Formula  Case  Theory  Remark  Result
organosilicate glass (SiCOH) with one methyl group to each Si (modelled as Si22C22O33H66)  one CO molecule, at one cell's bottleneck, centred 1.36 Å from the nearest atom of the undisturbed glass, closest contact C to H 2.55 Å  PBE0-D3(BJ) on r2SCAN+rVV10 geometries  not checked against measurements; the glass is a bond-switching model; a lower path may be missing; the top is approximate, as no saddle converged  barrier to permeation (highest point of the easiest path through the glass, relative to the free gas) 0.13 eV; barrier to diffusion (highest point of the easiest path through the glass, relative to the lowest site) 0.36 eV
hydrogenated silicon nitride glass (SiN:H, H atomic fraction 20%) represented by Si44N62H26  one Ar atom, at one cell's bottleneck, in a ring of 7 Si and 7 N atoms, centred 1.72 Å from the nearest atom of the undisturbed glass, closest contact Ar to H 2.33 Å  PBE0-D3(BJ) on r2SCAN+rVV10 geometries  not checked against measurements; the glass is a bond-switching model; bonds of the glass change  barrier to permeation (highest point of the easiest path through the glass, relative to the free gas) 3.06 eV; barrier to diffusion (highest point of the easiest path through the glass, relative to the lowest site) 2.67 eV
amorphous silicon oxycarbide with 9% C and no H (modelled as Si42C10O64)  one Cl2 molecule, at one cell's bottleneck, in a ring of 9 Si and 9 O atoms, centred 2.43 Å from the nearest atom of the undisturbed glass, closest contact Cl to O 2.63 Å  PBE0-D3(BJ) on r2SCAN+rVV10 geometries  not checked against measurements; the glass is a bond-switching model; for the intact gas, which may also react with the glass  barrier to permeation (highest point of the easiest path through the glass, relative to the free gas) 0.61 eV; barrier to diffusion (highest point of the easiest path through the glass, relative to the lowest site) 1.19 eV
amorphous ZrO2  one Kr atom, at one cell's bottleneck, in a ring of 5 Zr and 5 O atoms, centred 1.79 Å from the nearest atom of the undisturbed glass, closest contact Kr to O 2.52 Å  r2SCAN+rVV10  not checked against measurements; a learned potential made the glass; bonds of the glass change; a lower path may be missing  barrier to permeation (highest point of the easiest path through the glass, relative to the free gas) 5.56 eV; barrier to diffusion (highest point of the easiest path through the glass, relative to the lowest site) 3.79 eV; zero-point correction to the barrier to permeation 0.02 eV
non-crystalline Ga2O3  one H2 molecule, at one cell's bottleneck, in a ring of 5 Ga and 5 O atoms, centred 1.58 Å from the nearest atom of the undisturbed glass, closest contact H to O 1.95 Å  r2SCAN on r2SCAN+rVV10 geometries  not checked against measurements; a learned potential made the glass; bonds of the glass change; for the intact gas, which may also react with the glass  barrier to permeation (highest point of the easiest path through the glass, relative to the free gas) 1.90 eV; barrier to diffusion (highest point of the easiest path through the glass, relative to the lowest site) 1.90 eV
non-crystalline Si2N2O  one Ar atom, at one cell's bottleneck, in a ring of 6 Si, 5 N and 1 O atoms, centred 1.56 Å from the nearest atom of the undisturbed glass, closest contact Ar to O 2.23 Å  r2SCAN+rVV10  not checked against measurements; a learned potential made the glass  barrier to permeation (highest point of the easiest path through the glass, relative to the free gas) 6.14 eV; zero-point correction to the barrier to permeation 0.04 eV
phosphosilicate glass (P/Si molar ratio 0.125, simulated as Si32P4O74)  one NO molecule, at one cell's bottleneck, in a ring of 9 Si, 1 P and 10 O atoms, centred 2.04 Å from the nearest atom of the undisturbed glass, closest contact N to O 2.55 Å  r2SCAN on r2SCAN+rVV10 geometries  not checked against measurements; the glass is a bond-switching model; the search can miss sites where the gas takes an electron or reacts  barrier to permeation (highest point of the easiest path through the glass, relative to the free gas) 0.77 eV; barrier to diffusion (highest point of the easiest path through the glass, relative to the lowest site) 0.87 eV
amorphous Si40C44H60 (SiC:H, [H] = 42 at.%)  one CH4 molecule  r2SCAN on r2SCAN+rVV10 geometries  not checked against measurements; the glass is a bond-switching model; in some cells a lower path may be missing  barrier to permeation (highest point of the easiest path through the glass, relative to the free gas, median over 5 cells) 2.81 eV; barrier to diffusion (highest point of the easiest path through the glass, relative to the lowest site, median over 5 cells) 2.34 eV
non-crystalline Si4O5N2  one NH3 molecule, at one cell's bottleneck, in a ring of 8 Si, 4 N and 4 O atoms, centred 1.95 Å from the nearest atom of the undisturbed glass, closest contact H to O 2.32 Å  r2SCAN+rVV10  not checked against measurements; a learned potential made the glass  barrier to permeation (highest point of the easiest path through the glass, relative to the free gas) 0.57 eV; barrier to diffusion (highest point of the easiest path through the glass, relative to the lowest site) 2.58 eV; zero-point correction to the barrier to permeation 0.11 eV
bridged organosilica glass (SiCOH) with 25% CH2 and 75% O bridges (simulated as Si32C16O48H32)  one CO2 molecule, at one cell's bottleneck, in a ring of 9 Si, 1 C and 8 O atoms, centred 2.24 Å from the nearest atom of the undisturbed glass, closest contact O to H 2.08 Å  r2SCAN on r2SCAN+rVV10 geometries  not checked against measurements; the glass is a bond-switching model; a lower path may be missing  barrier to permeation (highest point of the easiest path through the glass, relative to the free gas) 1.17 eV; barrier to diffusion (highest point of the easiest path through the glass, relative to the lowest site) 1.35 eV
organosilicate glass (SiCOH) with two methyl groups to three Si (modelled as Si27C18O45H54)  one CO molecule, at one cell's bottleneck, centred 2.22 Å from the nearest atom of the undisturbed glass, closest contact C to H 2.38 Å  r2SCAN+rVV10  not checked against measurements; the glass is a bond-switching model; a lower path may be missing; the top is approximate, as no saddle converged  barrier to permeation (highest point of the easiest path through the glass, relative to the free gas) 0.03 eV; barrier to diffusion (highest point of the easiest path through the glass, relative to the lowest site) 0.34 eV; zero-point correction to the barrier to permeation 0.03 eV
ordinary-density a-SiO2 constructed with a bond-switching algorithm  one Ne atom, at one cell's bottleneck, in a ring of 8 Si and 8 O atoms, centred 2.15 Å from the nearest atom of the undisturbed glass, closest contact Ne to O 2.43 Å  r2SCAN on r2SCAN+rVV10 geometries  the same calculation in r2SCAN+rVV10 missed its lab check on average over such films; the glass is a bond-switching model  barrier to permeation (highest point of the easiest path through the glass, relative to the free gas) 0.48 eV; barrier to diffusion (highest point of the easiest path through the glass, relative to the lowest site) 0.55 eV
SiOCN (amorphous, 11 at% H, model formula Si40O40N18C10H14)  one CO2 molecule, at one cell's bottleneck, in a ring of 8 Si, 1 C, 1 N and 6 O atoms, centred 1.93 Å from the nearest atom of the undisturbed glass, closest contact O to O 2.40 Å  r2SCAN+rVV10  not checked against measurements; the glass is a bond-switching model; for the intact gas, which may also react with the glass  barrier to permeation (highest point of the easiest path through the glass, relative to the free gas) 1.68 eV; barrier to diffusion (highest point of the easiest path through the glass, relative to the lowest site) 2.21 eV; zero-point correction to the barrier to permeation 0.05 eV
non-crystalline TiO2  one H2 molecule, at one cell's bottleneck, in a ring of 5 Ti and 5 O atoms, centred 1.67 Å from the nearest atom of the undisturbed glass, closest contact H to O 2.03 Å  PBE0-D3(BJ) on r2SCAN+rVV10 geometries  not checked against measurements; a learned potential made the glass; for the intact gas, which may also react with the glass  barrier to permeation (highest point of the easiest path through the glass, relative to the free gas) 1.12 eV; barrier to diffusion (highest point of the easiest path through the glass, relative to the lowest site) 1.18 eV
B/P co-doped amorphous silica (3 B and 2 P per 14 Si, Si28B6P4O75 supercell)  one H2O molecule, at one cell's bottleneck, in a ring of 5 Si, 1 B, 1 P and 7 O atoms, centred 2.12 Å from the nearest atom of the undisturbed glass, closest contact H to O 1.91 Å  r2SCAN+rVV10  not checked against measurements; the glass is a bond-switching model; a lower path may be missing  barrier to permeation (highest point of the easiest path through the glass, relative to the free gas) -0.01 eV; barrier to diffusion (highest point of the easiest path through the glass, relative to the lowest site) 0.69 eV; zero-point correction to the barrier to permeation 0.11 eV
non-crystalline HfSiO4  one N2 molecule  r2SCAN on r2SCAN+rVV10 geometries  not checked against measurements; a learned potential made the glass; in some cells what the saddle joins is unconfirmed, or the top is approximate, as no saddle converged  barrier to permeation (highest point of the easiest path through the glass, relative to the free gas, median over 5 cells) 2.07 eV; barrier to diffusion (highest point of the easiest path through the glass, relative to the lowest site, median over 5 cells) 1.81 eV
non-crystalline Nb2O5  one Ne atom, at one cell's bottleneck, in a ring of 7 Nb and 7 O atoms, centred 1.89 Å from the nearest atom of the undisturbed glass, closest contact Ne to O 2.26 Å  r2SCAN on r2SCAN+rVV10 geometries  not checked against measurements; a learned potential made the glass  barrier to permeation (highest point of the easiest path through the glass, relative to the free gas) 1.35 eV; barrier to diffusion (highest point of the easiest path through the glass, relative to the lowest site) 1.38 eV
non-crystalline Zr2Al2O7  one He atom, at one cell's bottleneck, in a ring of 2 Al, 2 Zr and 4 O atoms, centred 1.59 Å from the nearest atom of the undisturbed glass, closest contact He to Al 1.74 Å  r2SCAN+rVV10  not checked against measurements; a learned potential made the glass; bonds of the glass change  barrier to permeation (highest point of the easiest path through the glass, relative to the free gas) 2.03 eV; barrier to diffusion (highest point of the easiest path through the glass, relative to the lowest site) 1.55 eV; zero-point correction to the barrier to permeation 0.09 eV
hydrogenated amorphous silicon carbonitride (SiCN:H) with 39% H (modelled as Si36N22C28H54)  one H2 molecule, at one cell's bottleneck, centred 2.11 Å from the nearest atom of the undisturbed glass, closest contact H to H 1.90 Å  rev-vdW-DF2 on r2SCAN+rVV10 geometries  not checked against measurements; the glass is a bond-switching model; what the saddle joins is unconfirmed; the top is approximate, as no saddle converged  barrier to permeation (highest point of the easiest path through the glass, relative to the free gas) 0.09 eV; barrier to diffusion (highest point of the easiest path through the glass, relative to the lowest site) 0.20 eV
hydrogenated amorphous silicon carbonitride (SiCN:H) with 21% H (modelled as Si46N32C26H28)  one He atom, at one cell's bottleneck, in a ring of 6 Si, 4 C and 2 N atoms, centred 1.35 Å from the nearest atom of the undisturbed glass, closest contact He to H 1.80 Å  rev-vdW-DF2 on r2SCAN+rVV10 geometries  not checked against measurements; the glass is a bond-switching model  barrier to permeation (highest point of the easiest path through the glass, relative to the free gas) 1.31 eV; barrier to diffusion (highest point of the easiest path through the glass, relative to the lowest site) 1.37 eV
SiBCN (amorphous, 8 at% H, model formula Si28B24N54C8H10)  one N2 molecule, at one cell's bottleneck, in a ring of 3 Si, 2 B, 1 C and 4 N atoms, centred 1.17 Å from the nearest atom of the undisturbed glass, closest contact N to N 2.26 Å  r2SCAN on r2SCAN+rVV10 geometries  not checked against measurements; the glass is a bond-switching model; for the intact gas, which may also react with the glass; counted from a lower form of the glass  barrier to permeation (highest point of the easiest path through the glass, relative to the free gas) 4.43 eV; barrier to diffusion (highest point of the easiest path through the glass, relative to the lowest site) 4.32 eV
non-crystalline Al2SiO5  one He atom  r2SCAN on r2SCAN+rVV10 geometries  not checked against measurements; a learned potential made the glass  barrier to permeation (highest point of the easiest path through the glass, relative to the free gas, median over 5 cells) 0.98 eV
organosilicate glass (SiCOH) with CH3/Si = 1/3 (Si30C10O55H30 model)  one Kr atom, at one cell's bottleneck, in a ring of 11 Si and 11 O atoms, centred 1.21 Å from the nearest atom of the undisturbed glass, closest contact Kr to H 2.64 Å  PBE0-D3(BJ) on r2SCAN+rVV10 geometries  not checked against measurements; the glass is a bond-switching model  barrier to permeation (highest point of the easiest path through the glass, relative to the free gas) 0.78 eV; barrier to diffusion (highest point of the easiest path through the glass, relative to the lowest site) 1.03 eV
a-C:H with 36 at.% H (modeled as C96H54)  one CH4 molecule, at one cell's bottleneck, centred 1.52 Å from the nearest atom of the undisturbed glass, closest contact H to H 1.38 Å  r2SCAN+rVV10  not checked against measurements; the glass is a bond-switching model  barrier to permeation (highest point of the easiest path through the glass, relative to the free gas) 3.68 eV; barrier to diffusion (highest point of the easiest path through the glass, relative to the lowest site) 4.07 eV; zero-point correction to the barrier to permeation 0.22 eV
non-crystalline Ta2O5  one He atom, at one cell's bottleneck, in a ring of 5 Ta and 5 O atoms, centred 1.8 Å from the nearest atom of the undisturbed glass, closest contact He to O 2.06 Å  r2SCAN on r2SCAN+rVV10 geometries  not checked against measurements; a learned potential made the glass; the barrier is only a lower bound for its path  barrier to permeation (highest point of the easiest path through the glass, relative to the free gas) 1.16 eV; barrier to diffusion (highest point of the easiest path through the glass, relative to the lowest site) 1.06 eV
non-crystalline AlN  one Ne atom, at one cell's bottleneck, in a ring of 4 Al and 4 N atoms, centred 1.85 Å from the nearest atom of the undisturbed glass, closest contact Ne to Al 1.99 Å  rev-vdW-DF2 on r2SCAN+rVV10 geometries  not checked against measurements; a learned potential made the glass; bonds of the glass change  barrier to permeation (highest point of the easiest path through the glass, relative to the free gas) 4.22 eV
sp²-bonded amorphous BN  one Kr atom, at one cell's bottleneck, in a ring of 7 B and 7 N atoms, centred 1.55 Å from the nearest atom of the undisturbed glass, closest contact Kr to B 2.43 Å  r2SCAN on r2SCAN+rVV10 geometries  not checked against measurements; the glass is a bond-switching model; bonds of the glass change  barrier to permeation (highest point of the easiest path through the glass, relative to the free gas) 5.07 eV; barrier to diffusion (highest point of the easiest path through the glass, relative to the lowest site) 4.99 eV
a-Si:H with 10 at.% H (H12Si108 model)  one CO molecule, at one cell's bottleneck, in a ring of 11 Si atoms, centred 1.27 Å from the nearest atom of the undisturbed glass, closest contact C to H 2.22 Å  r2SCAN+rVV10  not checked against measurements; a learned potential made the glass; for the intact gas, which may also react with the glass; the gas is partly an ion, which semilocal DFT favours  barrier to permeation (highest point of the easiest path through the glass, relative to the free gas) 2.20 eV; barrier to diffusion (highest point of the easiest path through the glass, relative to the lowest site) 1.98 eV; zero-point correction to the barrier to permeation 0.04 eV
fluorine-doped silicate glass (SiOF) with 7 at% F (Si36F8O68 supercell)  one NH3 molecule  rev-vdW-DF2 on r2SCAN+rVV10 geometries  not checked against measurements; the glass is a bond-switching model; in some cells a lower path may be missing  barrier to permeation (highest point of the easiest path through the glass, relative to the free gas, median over 5 cells) 0.21 eV; barrier to diffusion (highest point of the easiest path through the glass, relative to the lowest site, median over 5 cells) 0.77 eV
non-crystalline GeS2  one H2 molecule, at one cell's bottleneck, centred 2.71 Å from the nearest atom of the undisturbed glass, closest contact H to S 2.71 Å  r2SCAN+rVV10  not checked against measurements; a learned potential made the glass  barrier to permeation (highest point of the easiest path through the glass, relative to the free gas) 0.12 eV; barrier to diffusion (highest point of the easiest path through the glass, relative to the lowest site) 0.23 eV; zero-point correction to the barrier to permeation 0.09 eV
non-crystalline Al2O3  one Kr atom, at one cell's bottleneck, in a ring of 5 Al and 5 O atoms, centred 1.22 Å from the nearest atom of the undisturbed glass, closest contact Kr to O 2.44 Å  r2SCAN+rVV10  not checked against measurements; a learned potential made the glass; bonds of the glass change  barrier to permeation (highest point of the easiest path through the glass, relative to the free gas) 5.60 eV; barrier to diffusion (highest point of the easiest path through the glass, relative to the lowest site) 3.40 eV; zero-point correction to the barrier to permeation 0.03 eV
non-crystalline InGaZnO4  one He atom, at one cell's bottleneck, in a ring of 1 Ga, 2 In, 1 Zn and 4 O atoms, centred 1.52 Å from the nearest atom of the undisturbed glass, closest contact He to O 2.07 Å  rev-vdW-DF2 on r2SCAN+rVV10 geometries  not checked against measurements; a learned potential made the glass  barrier to permeation (highest point of the easiest path through the glass, relative to the free gas) 1.72 eV; barrier to diffusion (highest point of the easiest path through the glass, relative to the lowest site) 1.30 eV